Calculations on a loss peak (mostly the Si-O stretch of O bonded to Hf and Si) in the infrared difference spectrum (after less before, reacting groups only, field normal to the surface, 20 cm-1 line width) of the step O-HfCl3* + MeOH → O-HfCl2(OMe)* + HCl (earlier: HfCl4 binds at O-H and loses Cl as HCl) on OH-terminated α-cristobalite SiO2(101) with 4.9 single Si-OH groups per nm² (cell area 1.6 nm²) with r2SCAN+rVV10 (remark: not checked against measurements; the product may have lower forms) yield an integrated IR intensity of a single line as high as the loss peak, per cell of 210 km/mol.